Calculations on a surface Co atom (bonded to 9 Co, and to Ga of the adsorbate; 0.2 Å above the adsorbate-free surface's top heavy atom; one of 3 alike) beside intact adsorbed GaEt3 on pristine cobalt (0001) substrate (coverage 1.19 per nm²) with PBEsol ΔSCF on r2SCAN+rVV10 geometries (remark: its lab check passed, but had no case like this; at best metastable, as a reacted form is lower; about the mean of a spin-split line) yield a cobalt 2p3/2 core-electron binding energy shift (ΔCEBE) from the same level in the substrate of -0.17 eV.